Simulation summary

crystal & symmetry & case & theory & remark & result \\
\hline
AlTaY(1 0 0) & P4/nmm, No. 129 & 6.1 Å film & HSE12 & doubtful: it includes the strain energy of another functional's geometry & γ$_{surf}$ 1.90 J/m^2 \\
Rh$_{2}$V$_{3}$ & I4/mmm, No. 139 & - & HISS & - & calculated band gap E$_{g}$ 0.00 eV \\
Na4UO5 & I4/m & neutral Na interstitial, 40-atom cell, from the pure elements & hybrid DFT (HSE06) & doubtful: it includes the strain energy of another functional's geometry & defect formation energy 1.44 eV \\
Au$_{8}$Pd$_{3}$(1 0 0) & C2/m, No. 12 & 8.6 Å film & EAM (force field) & - & γ$_{surf}$ 1.27 J/m^2 \\
Co$_{2}$Sc$_{5}$(0 0 1) & C2/c, No. 15 & 9.5 Å film & DFT (r2SCAN) & - & electron work function 3.34 eV \\
NbI$_{3}$Br & C2/m, No. 12 & - & rVV10 & - & mean atomic volume 34.5 Å³ per atom \\
Pt3SSe3Te2 & Cm & (010) surface, 7.8 Å film & DFT (r2SCAN) & doubtful: it includes the strain energy of another functional's geometry & γ$_{surf}$ 0.91 J/m^2 \\
CuBaAs & P2$_{1}$3, No. 198 & - & DFT (PBEsol) & - & directional harmonic mean hole mass ⟨1/m$_{h}$*⟩⁻¹ 0.735 m_0; modulus of rigidity (Hill average) 18.07 GPa; E$_{VRH}$ 48.68 GPa; elastic stiffness c11 64.43 GPa; elastic stiffness c12 47.36 GPa \\
Sn$_{2}$Ga$_{3}$PtY$_{3}$(10-10) & P-62m, No. 189 & 6.3 Å film & DFT (PBEsol) & doubtful & density of states within about 0.2 eV of the Fermi energy 0.490 states/eV per atom \\
NiRu$_{3}$Mo$_{2}$ & P-6m2, No. 187 & - & DFT (PBEsol) & - & formation energy per atom 0.10 eV/atom \\
YPt2Cu & P4/mmm & - & r²SCAN+D3(BJ) & - & density of states within about 0.4 eV of the Fermi energy 0.157 states/eV per atom \\
Ni$_{2}$Mn(0 0 1) & I4$_{1}$/amd, No. 141 & 5.4 Å film & DFT (r2SCAN) & - & calculated band gap E$_{g}$ 0.00 eV \\
Ag$_{5}$IrSc$_{6}$ & Immm, No. 71 & neutral Ag on the Sc site (next to 7 Ag, 1 Ir and 6 Sc), 24-atom cell, from the pure elements & DFT (PBEsol) & - & defect formation energy 0.71 eV \\
ordered HgS$_{0.5}$Se$_{0.5}$ & I-42d, No. 122 & - & TM & - & mean atomic volume 27.6 Å³ per atom \\
SnCu$_{3}$ & - & slab cut parallel to the (111) plane, about 9 Å thick, with Pt for the outermost Sn & DFT (LDA) & - & electron work function 5.28 eV \\
AsSeCl & P3m1, No. 156 & - & rSCAN & - & directional harmonic mean hole mass ⟨1/m$_{h}$*⟩⁻¹ 0.847 m_0 \\